DFT results

Y-doped wurtzite AlN with Y on 16.7% of cation sites ((0001) film at -2% biaxial strain, one quasi-random Al40Y8N48 cell, single domain) was studied in DFT-LDA (remark: not checked against measurements), where its stress-form piezoelectric constant (e33) equals 1.51 C/m², its stress-form piezoelectric constant (e31) equals -0.87 C/m², its stress-form piezoelectric constant (e15) equals -0.61 C/m² and its effective e31 of a clamped film equals -1.49 C/m².
Within r2SCAN+rVV10, (Zn, Ta)-codoped w-GaN with Zn on 8.33% and Ta on 4.17% of cation sites (stress-free, one quasi-random Ga42Zn4Ta2N48 cell, single domain) (remark: not checked against measurements) is found to have a stress-form piezoelectric constant (e33) of 0.86 C/m², a stress-form piezoelectric constant (e31) of -0.42 C/m², a stress-form piezoelectric constant (e15) of -0.29 C/m² and an effective e31 of a clamped film of -0.66 C/m².